Calculated properties

Crystal; Case; Method; Remark; Result
(3OH + H2O)/GaN(0001) with one adsorbate on each top-layer Ga; "C atom (in C2H6Al; bonded to 3 H and Al; one of 2 alike) of the adsorbed product of the step O-H* + AlMe3 → O-AlMe2* + CH4, surface concentration Γ = 0.95 nm⁻²"; HSE06 ΔSCF on r2SCAN+rVV10 geometries; "its lab check passed, but had no case like this; the slab has an unscreened polarization field; the surface is metastable, as it has a lower form; the slab's own field lowers the top's lines by roughly 0.2 eV against the substrate's; the product may have lower forms"; core-level C 1s binding energy (from the vacuum level of the adsorbate-free surface, calibrated to one measured line) 287.95 eV
clean Pt(111) surface; "C atom (in C11H10Co2O5; bonded to 2 C and 2 Co) of the adsorbed product of the step CCTBA → CO* + C11H10Co2O5* (CCTBA dissociates at its Co-C bond), surface concentration Γ = 0.94 nm⁻²"; r2SCAN ΔSCF on r2SCAN+rVV10 geometries; "its lab check passed, but had no case like this; the program warned about the relaxation's electronic state; the product may have lower forms"; core-level C 1s binding energy (from the Fermi level, calibrated to one measured line) 283.30 eV
amorphous HfO2 with 6.7 OH per nm²; C atom (bonded to 3 H and Al) of intact adsorbed AlMeCl2, coverage 0.84 per nm²; HSE06 ΔSCF on r2SCAN+rVV10 geometries; "its lab check passed, but had no case like this; one small patch, and a learned potential made the glass; partly dissociated, with a bond stretched by over 18%"; core-level C 1s binding energy (from the vacuum level of the adsorbate-free surface, calibrated to one measured line) 287.59 eV
amorphous Si3N4 surface bearing 4.3 F nm⁻² and 4.3 NH nm⁻²; "C atom (bonded to 3 H and Ga; one of 3 alike) of intact adsorbed GaMe3, surface concentration Γ = 0.86 nm⁻²"; HSE06 ΔSCF on r2SCAN+rVV10 geometries; "its lab check passed, but had no case like this; one small patch, and a learned potential made the glass; the surface is metastable, as it has a lower form"; core-level C 1s binding energy (from the vacuum level of the adsorbate-free surface, calibrated to one measured line) 287.95 eV
Si(100)-(2×1) with one NH2 and one H coadsorbed on each dimer in a non-alternating arrangement along the row; "C atom (in C4F6; bonded to F and 2 C, and to Si of the surface; one of 2 alike) of reacted hexafluorobutadiene (turned into C4H4F6N2 (with H4N2 from the slab, on Si)), surface concentration Γ = 0.85 nm⁻²"; PBEsol ΔSCF on r2SCAN+rVV10 geometries; "its lab check passed, but had no case like this; other products may be lower"; core-level C 1s binding energy (from the vacuum level of the adsorbate-free surface, calibrated to one measured line) 291.03 eV
hydroxylated β-Ga2O3(010), with 5.8 terminal OH and 5.8 bridging OH per nm²; "C atom (in CH2Ga; bonded to 2 H and Ga, and to Ga of the surface) of the adsorbed product of the step O-GaMe2* → O-Ga(CH2)* + CH4 (earlier: GaMe3 binds at O-H and loses Me as CH4), coverage 0.73 per nm²"; r2SCAN ΔSCF on r2SCAN+rVV10 geometries; "its lab check passed, but had no case like this; the product may have lower forms"; core-level C 1s binding energy (from the vacuum level of the adsorbate-free surface, calibrated to one measured line) 288.21 eV
α-cristobalite SiO2(101) at a surface fluorine coverage of 4.9 nm⁻²; "C atom (bonded to 3 H and N; C-N 1.48 Å) of intact adsorbed Hf(NEtMe)4, surface concentration Γ = 0.61 nm⁻²"; HSE06 ΔSCF on r2SCAN+rVV10 geometries; its lab check passed, but had no case like this; core-level C 1s binding energy (from the vacuum level of the adsorbate-free surface, calibrated to one measured line) 291.67 eV
hydroxylated α-Al2O3(0001) (15.3 bridging OH/nm²); "C atom (bonded to 2 H, O and C; C-O 1.41 Å, C-C 1.52 Å; one of 3 alike) of intact adsorbed Ti(OEt)4, surface concentration Γ = 0.73 nm⁻²"; HSE06 ΔSCF on r2SCAN+rVV10 geometries; its lab check passed, but had no case like this; core-level C 1s binding energy (from the vacuum level of the adsorbate-free surface, calibrated to one measured line) 291.11 eV
TiSi2(001) (Strukturbericht C54, clean surface); "C atom (in C6O5W; bonded to O and W; C-O 1.18 Å, C-W 1.99 Å; one of 3 alike) of reacted W(CO)6 (split into C6O5W (on Si and Ti) and O (on Si and Ti)), surface concentration Γ = 0.64 nm⁻²"; PBEsol ΔSCF on r2SCAN+rVV10 geometries; "its lab check passed, but had no case like this; the thin slab distorts; the surface is metastable, as it has a lower form; other products may be lower"; core-level C 1s binding energy (from the Fermi level, calibrated to one measured line) 286.03 eV
clean Co(0001) surface; C atom (bonded to O and Ru, and to 2 Co of the surface) of intact adsorbed tricarbonyl(1,3-cyclohexadiene)ruthenium, surface concentration Γ = 1.19 nm⁻²; RPBE ΔSCF on r2SCAN+rVV10 geometries; its lab check passed, but had no case like this; core-level C 1s binding energy (from the Fermi level, calibrated to one measured line) 285.43 eV
clean Al(111) surface; "C atom (in C6H14N; bonded to 3 H and C; one of 4 alike) of the adsorbed product of the step SiH3(NiPr2) → SiH3* + NiPr2*, surface concentration Γ = 0.91 nm⁻²"; PBEsol ΔSCF on r2SCAN+rVV10 geometries; "its lab check passed, but had no case like this; the product may have lower forms"; core-level C 1s binding energy (from the Fermi level, calibrated to one measured line) 284.65 eV
bixbyite-phase In2O3(111) after hydroxylation, with 3.4 OH/nm² in bridging positions; "C atom (in C9H17N2Zr; bonded to 3 H and N; 1.8 Å above the adsorbate-free surface's top heavy atom; one of 3 alike) of the adsorbed product of the step O-H* + ZrCp(NMe2)3 → O-Zr(C5H5)(NMe2)2* + HNMe2, surface concentration Γ = 0.56 nm⁻²"; PBEsol ΔSCF on r2SCAN+rVV10 geometries; "its lab check passed, but had no case like this; the product may have lower forms"; core-level C 1s binding energy (from the vacuum level of the adsorbate-free surface, calibrated to one measured line) 289.82 eV
hydroxylated wurtzite ZnO(0001), with 5.6 bridging OH per nm²; "C atom (in C2H6Al; bonded to 3 H and Al; C-Al 2.02 Å) of reacted AlMe3 (split into C2H6Al (on O) and CH3 (on Zn)), coverage 0.92 per nm²"; PBEsol ΔSCF on r2SCAN+rVV10 geometries; "its lab check passed, but had no case like this; the slab has an unscreened polarization field; the slab's own field lowers the top's lines by roughly 0.2 eV against the substrate's; other products may be lower"; core-level C 1s binding energy (from the vacuum level of the adsorbate-free surface, calibrated to one measured line) 286.73 eV
bare Cu(111); "C atom (bonded to 4 C; one of 2 alike) of intact adsorbed 2,2,6,6-tetramethyl-3,5-heptanedione (enol), coverage 0.67 per nm²"; PBEsol ΔSCF on r2SCAN+rVV10 geometries; its lab check passed, but had no case like this; core-level C 1s binding energy (from the Fermi level, calibrated to one measured line) 285.47 eV
hydroxylated monoclinic ZrO2 (-111) facet with 4.5 μ-OH groups per nm²; "C atom (bonded to H, C and N; 1.6 Å above the adsorbate-free surface's top heavy atom) of intact adsorbed imidazole, surface concentration Γ = 0.75 nm⁻²"; PBEsol ΔSCF on r2SCAN+rVV10 geometries; its lab check passed, but had no case like this; core-level C 1s binding energy (from the vacuum level of the adsorbate-free surface, calibrated to one measured line) 290.62 eV
bare Ru(0001); "C atom (bonded to 2 H, N and C; one of 6 alike) of intact adsorbed Ta(NtBu)(NEt2)3, coverage 0.63 per nm²"; r2SCAN ΔSCF on r2SCAN+rVV10 geometries; its lab check passed, but had no case like this; core-level C 1s binding energy (from the Fermi level, calibrated to one measured line) 285.52 eV
NH/TiN(111) (1 ML, bulk-continuation N sites); "C atom (in C2H6Al; bonded to 3 H and Al; one of 2 alike) of the adsorbed product of the step N-H* + AlMe3 → N-AlMe2* + CH4, surface concentration Γ = 1.08 nm⁻²"; r2SCAN ΔSCF on r2SCAN+rVV10 geometries; "its lab check passed, but had no case like this; an idealized termination; the product may have lower forms; the hole is probably overscreened in this small cell"; core-level C 1s binding energy (from the Fermi level, calibrated to one measured line) 283.97 eV
bare Mo(110); "C atom (bonded to H, 2 C and Mo, and to Mo of the surface; one of 2 alike) of intact adsorbed Mo(C6H6)2, coverage 0.89 per nm²"; RPBE ΔSCF on r2SCAN+rVV10 geometries; "its lab check passed, but had no case like this; partly dissociated, with a bond stretched by over 18%"; core-level C 1s binding energy (from the Fermi level, calibrated to one measured line) 284.36 eV
bare GaAs(110); "C atom (in C6H18N3Ti; bonded to 3 H and N; one of 6 alike) of the adsorbed product of the step Ti(NMe2)4 → Ti(NMe2)3* + NMe2*, coverage 0.74 per nm²"; HSE06 ΔSCF on r2SCAN+rVV10 geometries; "its lab check passed, but had no case like this; the product may have lower forms"; core-level C 1s binding energy (from the vacuum level of the adsorbate-free surface, calibrated to one measured line) 290.83 eV
p(2×2) asymmetric-dimer phase of clean Si0.5Ge0.5(100); "C atom (bonded to 3 H and Si; one of 3 alike) of intact adsorbed SiMe3(NMe2), surface concentration Γ = 0.82 nm⁻²"; r2SCAN ΔSCF on r2SCAN+rVV10 geometries; "its lab check passed, but had no case like this; one random arrangement of the alloy"; core-level C 1s binding energy (from the vacuum level of the adsorbate-free surface, calibrated to one measured line) 289.63 eV
clean (110) face of TiO2 in the rutile structure; "C atom (in C3H9Si; bonded to 3 H and Si; C-Si 1.86 Å; one of 2 alike) of reacted SiMe3Cl (split into C3H9Si (on O) and Cl (on Ti)), surface concentration Γ = 0.87 nm⁻²"; r2SCAN ΔSCF on r2SCAN+rVV10 geometries; "its lab check passed, but had no case like this; other products may be lower"; core-level C 1s binding energy (from the vacuum level of the adsorbate-free surface, calibrated to one measured line) 289.12 eV
clean 4H-SiC (11-20); "surface C atom (bonded to 3 Si, and to Si of the adsorbate; 0.1 Å above the adsorbate-free surface's top heavy atom) beside reacted SiMe3(NMe2) (split into C4H12NSi (on C and Si) and CH3 (on Si)), surface concentration Γ = 0.93 nm⁻²"; HSE06 ΔSCF on r2SCAN+rVV10 geometries; "its lab check passed, but had no case like this; other products may be lower"; "core-level C 1s binding energy (from the vacuum level of the adsorbate-free surface, calibrated to one measured line) 288.70 eV; core-level C 1s binding-energy shift (relative to the substrate's own line) 0.80 eV"
clean Au(111) surface; "C atom (in C2H6N; bonded to 3 H and N; one of 2 alike) of the adsorbed product of the step SiMe3(NMe2) → SiMe3* + NMe2*, surface concentration Γ = 0.86 nm⁻²"; r2SCAN ΔSCF on r2SCAN+rVV10 geometries; "its lab check passed, but had no case like this; the real surface's full reconstruction is left out; the product may have lower forms"; core-level C 1s binding energy (from the Fermi level, calibrated to one measured line) 284.69 eV
bare CoSi2(111), ending in a Si-Co-Si trilayer; "C atom (bonded to N and 2 C; one of 2 alike) of intact adsorbed benzotriazole, coverage 0.91 per nm²"; PBEsol ΔSCF on r2SCAN+rVV10 geometries; its lab check passed, but had no case like this; core-level C 1s binding energy (from the Fermi level, calibrated to one measured line) 286.12 eV
clean Pd(111) surface; "C atom (in C2H5Ga; bonded to 3 H and C) of reacted GaEt3 (split into C2H5Ga (on Pd) and 2 × C2H5 (on Pd)), surface concentration Γ = 0.95 nm⁻²"; r2SCAN ΔSCF on r2SCAN+rVV10 geometries; "its lab check passed, but had no case like this; other products may be lower; a charge-transfer final state, so the main line may lie higher"; core-level C 1s binding energy (from the Fermi level, calibrated to one measured line) 284.68 eV
bare zinc-blende ZnS(110); "C atom (bonded to 3 H and C; one of 2 alike) of intact adsorbed acetylacetone (enol), coverage 0.82 per nm²"; HSE06 ΔSCF on r2SCAN+rVV10 geometries; its lab check passed, but had no case like this; core-level C 1s binding energy (from the vacuum level of the adsorbate-free surface, calibrated to one measured line) 291.22 eV
Cu2O(111) (clean surface); "C atom (bonded to H, N and C; one of 2 alike) of intact adsorbed pyridine, surface concentration Γ = 0.81 nm⁻²"; r2SCAN ΔSCF on r2SCAN+rVV10 geometries; "its lab check passed, but had no case like this; another termination may be more stable; the surface is metastable, as it has a lower form; includes a rearrangement of the slab; less sure, as electrons probably drifted into a level that the hole pulls down"; core-level C 1s binding energy (from the vacuum level of the adsorbate-free surface, calibrated to one measured line) 291.25 eV
clean Ta(110) surface; "C atom (in CH3; bonded to 3 H, and to 3 Ta of the surface; one of 2 alike) of the adsorbed product of the step AlMe2* → AlMe* + Me* (earlier: AlMe3 monomer dissociates at its bond to Me), surface concentration Γ = 0.81 nm⁻²"; r2SCAN ΔSCF on r2SCAN+rVV10 geometries; "its lab check passed, but had no case like this; the product may have lower forms"; core-level C 1s binding energy (from the Fermi level, calibrated to one measured line) 284.06 eV
bare Ir(111); "C atom (bonded to 3 H and Al; C-Al 1.94 Å) of intact adsorbed AlHMe2, coverage 0.98 per nm²"; PBEsol ΔSCF on r2SCAN+rVV10 geometries; "its lab check passed, but had no case like this; at best metastable, as a reacted form is lower"; core-level C 1s binding energy (from the Fermi level, calibrated to one measured line) 283.25 eV
bare cubic TaN(100), distorted; "C atom (bonded to H, C and N, and to Ta of the surface; one of 2 alike) of intact adsorbed pyrrole, coverage 0.65 per nm²"; PBEsol ΔSCF on r2SCAN+rVV10 geometries; "its lab check passed, but had no case like this; the thin slab distorts; the surface is metastable, as it has a lower form; the slab is probably too thin, so it may be 0.4 eV off"; core-level C 1s binding energy (from the Fermi level, calibrated to one measured line) 285.05 eV
clean h-La2O3(0001) surface; C atom (bonded to O and Mo, and to O of the surface) of intact adsorbed Mo(CO)6, surface concentration Γ = 0.83 nm⁻²; PBEsol ΔSCF on r2SCAN+rVV10 geometries; "its lab check passed, but had no case like this; a bond of the surface opens; a little less sure, as it converged slowly"; core-level C 1s binding energy (from the vacuum level of the adsorbate-free surface, calibrated to one measured line) 291.34 eV
a-InGaZnO4 (6.9 OH/nm²); "C atom (in C6H18N3Ta; bonded to 3 H and N; one of 6 alike) of the adsorbed product of the step O-H* + O-Ta(NMe2)4* → (O)2Ta(NMe2)3* + HNMe2 (earlier: Ta(NMe2)5 binds at O-H and loses NMe2 as HNMe2), surface concentration Γ = 0.86 nm⁻²"; r2SCAN ΔSCF on r2SCAN+rVV10 geometries; "its lab check passed, but had no case like this; one small patch, and a learned potential made the glass; the surface is metastable, as it has a lower form; the product may have lower forms"; core-level C 1s binding energy (from the vacuum level of the adsorbate-free surface, calibrated to one measured line) 291.03 eV